Calculated properties

HSE06 on r²SCAN geometries predicts that a Ga atom (bonded to 4 O; 3.57 Å from the defect) at interstitial H (charge -1; as a hydroxyl; nearest metals Ga at 2.4 Å, Zn at 2.5 Å, Ga at 3.1 Å, Ga at 3.6 Å and Zn at 3.6 Å) in InGaZnO4 (amorphous, low density, 5.24 g/cm³) (remark: such values missed their lab check; a learned potential made the glass; it may ionize in a larger cell; metals trap two of the electrons, and in HSE06 such forms are almost never as stable as charge +1; includes a lasting rearrangement of the glass) has a quadrupole coupling C_Q of ⁷¹Ga of 19.8 MHz.